When rutile NiF2 (space group P42/mnm) is calculated with PET-OMat-S (machine-learned potential), the bulk modulus is 109 GPa. As measured, it has a bulk modulus of 120.7 GPa (adiabatic).
We ran LDA on zinc-blende CdSe (space group F-43m) and found that its bulk modulus is 56 GPa. Experimentally, CdSe (P63mc) has a bulk modulus of 53 GPa.